Computed values

crystal	symmetry	functional	result
La3Au2	P4/mbm	r²SCAN	plasma frequency 2.76 eV; rms Fermi velocity 2.84 ×10⁵ m/s; resistivity times mean free path 19.6 ×10⁻¹⁶ Ω m²; lowest plasma frequency 2.71 eV; highest plasma frequency 2.86 eV; resistivity times mean free path along best axis 18.7 ×10⁻¹⁶ Ω m²
Ba2Au4InSn3	P-4m2	r²SCAN	plasma frequency 4.78 eV; rms Fermi velocity 7.26 ×10⁵ m/s; resistivity times mean free path 16.1 ×10⁻¹⁶ Ω m²; lowest plasma frequency 3.80 eV; highest plasma frequency 5.20 eV; resistivity times mean free path along best axis 13.7 ×10⁻¹⁶ Ω m²
Sm2Ir3Ge5	Ibam	r²SCAN	plasma frequency 2.48 eV; rms Fermi velocity 3.61 ×10⁵ m/s; resistivity times mean free path 32.1 ×10⁻¹⁶ Ω m²; lowest plasma frequency 2.37 eV; highest plasma frequency 2.60 eV; resistivity times mean free path along best axis 30.0 ×10⁻¹⁶ Ω m²
L21 Au2CuAl	-	r²SCAN	plasma frequency 9.00 eV; rms Fermi velocity 13.8 ×10⁵ m/s; resistivity times mean free path 8.41 ×10⁻¹⁶ Ω m²
TaMn2	P63/mmc	r²SCAN	plasma frequency 2.07 eV; rms Fermi velocity 1.71 ×10⁵ m/s; resistivity times mean free path 21.7 ×10⁻¹⁶ Ω m²; lowest plasma frequency 1.83 eV; highest plasma frequency 2.47 eV; resistivity times mean free path along best axis 15.5 ×10⁻¹⁶ Ω m²
La2PdAu	Amm2	r²SCAN	plasma frequency 4.30 eV; rms Fermi velocity 4.43 ×10⁵ m/s; resistivity times mean free path 12.8 ×10⁻¹⁶ Ω m²; lowest plasma frequency 3.98 eV; highest plasma frequency 4.67 eV; resistivity times mean free path along best axis 11.0 ×10⁻¹⁶ Ω m²
Sc4BCl6	Pbam	r²SCAN	plasma frequency 1.53 eV; rms Fermi velocity 2.44 ×10⁵ m/s; resistivity times mean free path 53.4 ×10⁻¹⁶ Ω m²; lowest plasma frequency 0.65 eV; highest plasma frequency 2.47 eV; resistivity times mean free path along best axis 21.1 ×10⁻¹⁶ Ω m²
TiNi4Rh	P6/mmm	r²SCAN	plasma frequency 3.56 eV; rms Fermi velocity 2.48 ×10⁵ m/s; resistivity times mean free path 11.8 ×10⁻¹⁶ Ω m²; lowest plasma frequency 2.93 eV; highest plasma frequency 3.84 eV; resistivity times mean free path along best axis 10.2 ×10⁻¹⁶ Ω m²